ScSbO4 [I4_1md], neutral Sb vacancy (VSb), 24-atom cell by HSE06 hybrid DFT -> theoretical HOMO-LUMO gap 1.582 eV, total magnetization of the cell 5 μ_B, largest single-site spin moment (m_max) 0.756 μ_B
intermetallic LuFe2 [P6_3/mmc], Ti at the Lu position (TiLu), 8.33% Ti by PBEsol+DMFT -> largest screened d-shell local moment in the paramagnetic phase 1.015 μ_B, maximum instantaneous local moment of a d shell 2.035 μ_B
Hf2Zr4CN5 [Pmmm], neutral C-on-N antisite (site 2 of 3), 48-atom cell, from the pure elements by N12 (remark: doubtful: it includes the strain energy of another functional's geometry) -> formation energy E_f 1.31 eV
gold silver sulfide AuAgS4 [P2/c], neutral Ag antisite on the Au site (AgAu), 24-atom cell, from the pure elements by MACE-MPA-0 (machine-learned potential) (remark: doubtful: it relaxed to a cell whose proportions differ from the given one's by over 8%) -> formation energy E_f 0.26 eV
titanium nickel silicide Ti3Ni2Si4 [C2/m] by r2SCAN meta-GGA -> heat of formation -0.72 eV per atom
Ti3Si5C8 [R3m] by HSE06 hybrid DFT -> theoretical maximum gap around the Fermi energy 1.569 eV, theoretical HOMO-LUMO gap 1.569 eV
β-MoGe2 [I4/mmm], V substituting for Mo, 1 in 9 by r2SCAN meta-GGA -> mean density of states in a window of roughly ±0.4 eV centred on EF 0.260 states/eV per atom
W2Mo3S9Se, neutral S vacancy (site 8 of 9) in a sheet, 30-atom cell by HSE06 hybrid DFT (remark: doubtful) -> VBM depth below vacuum 5.92 eV
lanthanum aluminum oxide LaAl3O6 [C2/c], (001)-oriented surface, 8.2 Å film by DFT (PBEsol) -> surface energy γ 1.61 J/m²
filled skutterudite ThFe4P12, neutral P antisite on the Fe site (PFe), 34-atom cell by HSE06 hybrid DFT -> theoretical maximum gap around the Fermi energy 0.977 eV, theoretical HOMO-LUMO gap 0.000 eV
intermetallic Sc2NiGa [P4/mmm], neutral Ga vacancy (VGa), 32-atom cell, from the pure elements by PET-OMat-S (machine-learned potential) -> formation energy E_f 1.70 eV
Mg2SSe [I-42d], (110)-oriented surface, 12.3 Å film by HSE06 hybrid DFT -> mean distance to the closest neighbouring atom 2.444 angstrom, film thickness measured between the outermost atomic centers 10.60 angstrom, minimum distance between any two atoms 2.356 angstrom